Calculations on an atomic B adsorbate on the (111)-oriented surface of cubic copper (Cu) in Fm-3m, No. 225 (bulk-terminated (557) vicinal, 12.4 Å terraces, A step (square-microfacet close-packed step), step-bound B, B spacing 7.6 Å along the step, 2 step-foot + 2 step-edge Cu neighbours) with DFT-PBEsol yield a Δz above the unrelaxed step-edge atoms of -0.72 Å, a lateral position relative to the bulk-terminated step edge (lower-terrace side positive) of 1.31 Å and a shortest B-Cu interatomic distance of 1.95 Å.